crystal & system & method & remark & result \\
\hline
InGaZnO4 (amorphous, quench rate = 270 K/ps) & O atom (bonded to 2 In and 1 Zn; 2.42 Å from the defect) at an O vacancy (charge +2; the missing O was bonded to 3 In; nearest metals In at 2.3 Å, In at 2.5 Å, In at 2.7 Å, In at 3.2 Å and Ga at 3.5 Å) & LAK on r²SCAN geometries & such values missed their lab check; a learned potential made the glass & ¹⁷O quadrupolar coupling constant C_Q 6.06 MHz \\
In-Ga-Zn oxide (amorphous, 4:2:3 metal atomic ratio) & O atom (bonded to 2 In and 1 Ga; to 2 In, 1 Ga and 1 Zn without the defect; 2.77 Å from the defect) at an O vacancy holding one H (charge -1; as H on metal; the missing O was bonded to 1 In, 1 Ga and 2 Zn; nearest metals Ga at 1.7 Å, Zn at 2.1 Å, In at 2.5 Å, Zn at 2.9 Å and Zn at 3.5 Å) & r²SCAN & such values missed their lab check; a learned potential made the glass; it may ionize in a larger cell; metals trap two of the electrons, and in HSE06 such forms are almost never as stable as charge +1 & ¹⁷O quadrupolar coupling constant C_Q 5.42 MHz; electric field gradient asymmetry parameter 0.45 \\
amorphous In-Ga-Zn oxide (In:Ga:Zn = 1:1:2) & O atom (bonded to 1 In, 1 Ga and 2 Zn; 3.86 Å from the defect) at an O vacancy holding two H (charge +2; as one H on metal and a hydroxyl; the missing O was bonded to 1 In and 3 Zn; nearest metals Zn at 2.0 Å, Zn at 2.0 Å, In at 2.1 Å, Zn at 2.4 Å and Zn at 3.6 Å) & r²SCAN & such values missed their lab check; a learned potential made the glass & ¹⁷O quadrupolar coupling constant C_Q -2.68 MHz; electric field gradient asymmetry parameter 0.77 \\
amorphous ternary oxide containing gallium and zinc in a mole ratio of 5 to 1 & O atom (bonded to 3 Ga; 3.33 Å from the defect) at interstitial H (charge -1; as H on metal; nearest metals Zn at 1.7 Å, Ga at 1.7 Å, Zn at 3.1 Å, Ga at 3.2 Å and Zn at 3.2 Å) & HSE06 on r²SCAN geometries & such values missed their lab check; a learned potential made the glass; usually not the lowest form at this charge; includes a lasting rearrangement of the glass & ¹⁷O quadrupolar coupling constant C_Q 6.37 MHz \\
In-Ga-Zn oxide (amorphous, 1:1:4 metal atomic ratio) & O atom (bonded to 1 Ga and 3 Zn; 2.81 Å from the defect) at interstitial H (charge -1; as H on metal; nearest metals Ga at 1.5 Å, Ga at 2.3 Å, Zn at 2.5 Å, Zn at 3.0 Å and Ga at 3.1 Å) & HSE06 on r²SCAN geometries & such values missed their lab check; a learned potential made the glass; usually not the lowest form at this charge & ¹⁷O quadrupolar coupling constant C_Q -2.40 MHz \\
amorphous ternary oxide containing indium and zinc in a mole ratio of 2 to 1 & O atom (bonded to 3 In at 2.01 to 2.37 Å), defect-free, melt-quenched sample 1 & HSE06 on r²SCAN geometries & such values missed their lab check; a learned potential made the glass & ¹⁷O quadrupolar coupling constant C_Q 5.34 MHz \\
amorphous In-Ga-Zn oxide (In:Ga:Zn = 5:1:3) & O atom (bonded to 4 In; 3.65 Å from the defect) at an O vacancy (charge +2; the missing O was bonded to 2 In and 2 Zn; nearest metals Zn at 2.3 Å, In at 2.6 Å, Zn at 2.8 Å, In at 2.8 Å and Ga at 3.1 Å) & LAK on r²SCAN geometries & such values missed their lab check; a learned potential made the glass; includes a lasting rearrangement of the glass & ¹⁷O quadrupolar coupling constant C_Q -1.14 MHz \\
amorphous In-Ga-Zn oxide (In:Ga:Zn = 1:3:2) & O atom (bonded to 2 Ga and 1 Zn at 1.85 to 1.88 Å), defect-free, quenched sample 2 & r²SCAN & such values missed their lab check; a learned potential made the glass & ¹⁷O quadrupolar coupling constant C_Q 5.27 MHz; electric field gradient asymmetry parameter 0.70 \\
In-Ga-Zn oxide (amorphous, 3:1:1 metal atomic ratio) & O atom (bonded to 2 In and 1 Zn at 1.97 to 2.26 Å), defect-free, melt-quenched sample 2 & HSE06 on r²SCAN geometries & such values missed their lab check; a learned potential made the glass & ¹⁷O quadrupolar coupling constant C_Q 3.73 MHz \\
amorphous Ga2O3 & O atom (bonded to 3 Ga; 3.65 Å from the defect) at interstitial H (charge +1; as a hydroxyl; nearest metals Ga at 2.3 Å, Ga at 2.6 Å, Ga at 2.7 Å, Ga at 2.8 Å and Ga at 2.9 Å) & LAK on r²SCAN geometries & such values missed their lab check; a learned potential made the glass; includes a lasting rearrangement of the glass & ¹⁷O quadrupolar coupling constant C_Q 5.02 MHz \\
In-Ga-Zn oxide (amorphous, 2:1:2 metal atomic ratio) & O atom (bonded to 2 In, 1 Ga and 1 Zn at 1.88 to 2.34 Å), defect-free, melt-quenched sample 2 & HSE06 on r²SCAN geometries & such values missed their lab check; a learned potential made the glass & ¹⁷O quadrupolar coupling constant C_Q 1.81 MHz \\
amorphous In-Ga-Zn oxide (In:Ga:Zn = 2:1:1) & O atom (bonded to 2 In and 1 Ga; to 2 In, 1 Ga and 1 Zn without the defect; 3.84 Å from the defect) at interstitial H (charge +1; as a hydroxyl; nearest metals In at 2.6 Å, Ga at 2.6 Å, In at 2.6 Å, Ga at 2.6 Å and In at 2.9 Å) & r²SCAN & such values missed their lab check; a learned potential made the glass; includes a lasting rearrangement of the glass & ¹⁷O quadrupolar coupling constant C_Q 5.63 MHz; electric field gradient asymmetry parameter 0.35 \\
amorphous ternary oxide containing indium and zinc in a mole ratio of 5 to 1 & O atom (bonded to 3 In and 1 Zn at 2.03 to 2.36 Å), defect-free, melt-quenched sample 1 & r²SCAN & such values missed their lab check; a learned potential made the glass & ¹⁷O quadrupolar coupling constant C_Q 2.16 MHz; electric field gradient asymmetry parameter 0.71 \\
amorphous In-Ga-Zn oxide (In:Ga:Zn = 1:2:1) & O atom (bonded to 1 In and 2 Ga; 2.18 Å from the defect) at interstitial H (charge +1; as a hydroxyl; nearest metals Ga at 2.4 Å, Ga at 2.4 Å, Zn at 2.4 Å, Ga at 2.7 Å and Zn at 2.9 Å) & LAK on r²SCAN geometries & such values missed their lab check; a learned potential made the glass & ¹⁷O quadrupolar coupling constant C_Q 4.20 MHz \\
amorphous ternary oxide containing indium and gallium in a mole ratio of 3 to 1 & O atom (bonded to 4 In at 2.14 to 2.21 Å), defect-free, melt-quenched sample 2 & HSE06 on r²SCAN geometries & such values missed their lab check; a learned potential made the glass; the sign means little, as η is near 1 & ¹⁷O quadrupolar coupling constant C_Q -2.25 MHz \\
In-Ga-Zn oxide (amorphous, 1:3:6 metal atomic ratio) & O atom (bonded to 2 Ga and 1 Zn; 2.89 Å from the defect) at an O vacancy holding one H (charge +1; as H on metal; the missing O was bonded to 2 Ga and 1 Zn; nearest metals Ga at 1.8 Å, Zn at 2.3 Å, Ga at 2.3 Å, Zn at 3.1 Å and Ga at 3.1 Å) & HSE06 on r²SCAN geometries & such values missed their lab check; a learned potential made the glass & ¹⁷O quadrupolar coupling constant C_Q 5.62 MHz \\
amorphous In-Ga-Zn oxide (In:Ga:Zn = 3:2:1) & O atom (bonded to 2 In and 1 Ga; 3.40 Å from the defect) at an O vacancy (charge +2; the missing O was bonded to 2 In and 1 Ga; nearest metals In at 2.0 Å, In at 2.4 Å, Ga at 2.6 Å, Ga at 3.0 Å and Ga at 3.4 Å) & HSE06 on r²SCAN geometries & such values missed their lab check; a learned potential made the glass & ¹⁷O quadrupolar coupling constant C_Q 6.00 MHz \\
amorphous ternary oxide containing indium and zinc in a mole ratio of 1 to 3 & O atom (bonded to 2 In and 2 Zn; 3.23 Å from the defect) at interstitial H (charge -1; as a hydroxyl; nearest metals Zn at 2.4 Å, Zn at 2.4 Å, In at 2.5 Å, In at 2.6 Å and Zn at 3.4 Å) & r²SCAN & such values missed their lab check; a learned potential made the glass; it may ionize in a larger cell; metals trap two of the electrons, and in HSE06 such forms are almost never as stable as charge +1 & ¹⁷O quadrupolar coupling constant C_Q -1.43 MHz; electric field gradient asymmetry parameter 0.69 \\
In-Ga-Zn oxide (amorphous, 4:1:1 metal atomic ratio) & O atom (neighbours Ga at 1.82 Å (which has 4 O), Ga at 1.87 Å (4 O), Zn at 2.05 Å (4 O); 3.23 Å from the defect) at an O vacancy holding one H (charge +1; as H on metal; the missing O was bonded to 1 In and 2 Ga; nearest metals Ga at 1.8 Å, In at 2.3 Å, Ga at 2.7 Å, In at 3.6 Å and In at 3.6 Å) & r²SCAN & such values missed their lab check; a learned potential made the glass & ¹⁷O quadrupolar coupling constant C_Q 5.23 MHz; electric field gradient asymmetry parameter 0.45 \\
amorphous In-Ga-Zn oxide (In:Ga:Zn = 3:1:2) & O atom (bonded to 2 In, 1 Ga and 1 Zn; to 1 In, 1 Ga and 2 Zn without the defect; 2.68 Å from the defect) at interstitial H (charge -1; as H on metal; nearest metals Ga at 1.6 Å, Zn at 2.1 Å, In at 3.1 Å, Zn at 3.2 Å and In at 3.3 Å) & r²SCAN & such values missed their lab check; a learned potential made the glass; usually not the lowest form at this charge; includes a lasting rearrangement of the glass & ¹⁷O quadrupolar coupling constant C_Q 2.03 MHz; electric field gradient asymmetry parameter 0.37 \\
In-Ga-Zn oxide (amorphous, 2:1:3 metal atomic ratio) & O atom (bonded to 2 In and 1 Zn; 3.17 Å from the defect) at an O vacancy (charge +2; the missing O was bonded to 2 In and 2 Zn; nearest metals Zn at 2.5 Å, Zn at 2.5 Å, In at 2.5 Å, In at 3.0 Å and Zn at 3.1 Å) & LAK on r²SCAN geometries & such values missed their lab check; a learned potential made the glass & ¹⁷O quadrupolar coupling constant C_Q -4.94 MHz \\
amorphous-phase In2O3 & O atom (bonded to 4 In at 2.12 to 2.27 Å), defect-free, melt-quenched sample 1 & r²SCAN with semicore states & such values missed their lab check; a learned potential made the glass & ¹⁷O quadrupolar coupling constant C_Q 2.44 MHz \\
In-Ga-Zn oxide (amorphous, 1:4:1 metal atomic ratio) & O atom (bonded to 1 In and 2 Ga; 3.28 Å from the defect) at interstitial H (charge -1; as H on metal; nearest metals Ga at 1.6 Å, Ga at 2.5 Å, In at 2.7 Å, Ga at 2.9 Å and Ga at 3.4 Å) & LAK on r²SCAN geometries & such values missed their lab check; a learned potential made the glass; usually not the lowest form at this charge & ¹⁷O quadrupolar coupling constant C_Q 4.84 MHz \\